Calculations on the gas-phase dissociation W(SiMe3)F5⁻ → WF5 + SiMe3⁻ with ωB97M-V//ωB97X-D3(BJ) (remark: not checked against measurements) yield an E_diss at 0 K of 3.77 eV.
With ωB97M-V//ωB97X-D3(BJ), we obtain for the gas-phase dissociation Zn(O2CH)2⁻ (rearranged) → Zn(O2CH)⁻ (rearranged) + O2CH (remark: not checked against measurements) an E_diss at 0 K of 3.29 eV.
With ωB97M-V//ωB97X-D3(BJ), we obtain for AlCl2(OCH2CF3)⁻(g) → AlCl(OCH2CF3)⁻(g) + Cl(g) (remark: not checked against measurements) an E_diss at 0 K of 3.80 eV.
Calculations on gas-phase fragmentation of the Ta(OH)4⁻ anion to Ta(OH)3⁻ and neutral OH with ωB97M-V//ωB97X-D3(BJ) (remark: not checked against measurements) yield an E_diss at 0 K of 5.23 eV.
Calculations on the gas-phase dissociation Zn(NHtBu)2⁻ → Zn(NHtBu) + NHtBu⁻ with ωB97M-V//ωB97X-D3(BJ) (remark: not checked against measurements; the ion is at best metastable) yield an E_diss at 0 K of 2.52 eV.
With ωB97M-V//ωB97X-D3(BJ), we obtain for anion dissociation (IrOCl3⁻ → IrCl3 + O⁻, gas phase) (remark: not checked against measurements; unsure, as CCSD(T) disagrees; a ground state's spin is unsure) an E_diss at 0 K of 6.06 eV.
With ωB97M-V//ωB97X-D3(BJ), we obtain for Ti(SiCl3)Cl3⁻(g) → Ti(SiCl3)Cl2⁻(g) + Cl(g) (remark: not checked against measurements) an E_diss at 0 K of 4.51 eV.
Calculations on the gas-phase formation of PH3⁺ from Rh(PH3)⁺ by elimination of atomic Rh with ωB97M-V//ωB97X-D3(BJ) (remark: not checked against measurements; a ground state's spin is unsure; an atom's spin-orbit lowering may be too small) yield an E_diss at 0 K of 4.93 eV.
Calculations on the gas-phase dissociation Mo(C4H6)⁺ → Mo + 1,3-C4H6⁺ (ligand: butadiene) with ωB97M-V//ωB97X-D3(BJ) (remark: not checked against measurements) yield an E_diss at 0 K of 4.22 eV.
With ωB97M-V//ωB97X-D3(BJ), we obtain for gas-phase fragmentation of the NbCl5(CO)⁻ anion to NbCl5⁻ and neutral CO (remark: not checked against measurements; far from the other functionals) an E_diss at 0 K of 0.35 eV.
Calculations on anion dissociation (GeBr3I⁻ → GeBr2I + Br⁻, gas phase) with ωB97M-V//ωB97X-D3(BJ) (remark: not checked against measurements) yield an E_diss at 0 K of 2.12 eV.
Calculations on the gas-phase dissociation C2F5CN⁺ (much stretched) → CF2CF2CN + F⁺ (parent molecule: pentafluoropropionitrile) with ωB97M-V//ωB97X-D3(BJ) (remark: not checked against measurements; DFT may falsely share the charge between the ion's pieces) yield an E_diss at 0 K of 10.52 eV.
With ωB97M-V//ωB97X-D3(BJ), we obtain for LaCl3(PH3)⁻(g) → LaCl2(PH3)⁻(g) + Cl(g) (remark: not checked against measurements; a ground state's spin is unsure) an E_diss at 0 K of 5.59 eV.
With ωB97M-V//ωB97X-D3(BJ), we obtain for the gas-phase dissociation AlH2(vinyl)⁻ → AlH2 + C2H3⁻ (remark: not checked against measurements) an E_diss at 0 K of 3.47 eV.
Calculations on gas-phase fragmentation of the RuH2(PF3)4⁻ anion to RuH2(PF3)3⁻ and neutral PF3 with ωB97M-V//ωB97X-D3(BJ) (remark: not checked against measurements) yield an E_diss at 0 K of 0.31 eV.
With ωB97M-V//ωB97X-D3(BJ), we obtain for the gas-phase dissociation SiMe3(CF3)⁺ → SiMe3⁺ + CF3 (remark: not checked against measurements) an E_diss at 0 K of 0.44 eV.